Simulation summary

Crystal; Case; Theory; Remark; Result
free-standing Hf0.5Zr0.5O2 slab (parent phase: polar orthorhombic Pca21, orientation: (010), cation layers: 6); c as the polar axis, Hf layers alternating with Zr layers, each surface carrying 4 adsorbed H2O per 27 Å²; one-shot HSE06 on r²SCAN+rVV10 orbitals and geometries; not checked against measurements; "relative energy (references: bulk monoclinic P21/c and free H2O, 0 K) -102.5 meV per cation; E(parent bulk) − E(monoclinic P21/c bulk) 66.1 meV per cation"
free-standing ZrO2 slab (parent phase: monoclinic P21/c, orientation: (-111), cation layers: 5); adsorbate density 2 H2O/44 Å² on each face; r²SCAN on r²SCAN+rVV10 geometries; not checked against measurements; relative energy (references: bulk monoclinic P21/c and free H2O, 0 K) 56.6 meV per cation
freestanding HfO2 membrane with (100) faces and 8 cation layers, derived from the tetragonal P42/nmc polymorph; Miller indices referred to a 3.6 × 3.6 × 5.2 Å cell, 2 H2O adsorbed per 37 Å² surface cell on each side; r²SCAN on r²SCAN+rVV10 geometries; not checked against measurements; "relative energy (references: bulk monoclinic P21/c and free H2O, 0 K) 186.3 meV per cation; E(parent bulk) − E(monoclinic P21/c bulk) 147.5 meV per cation"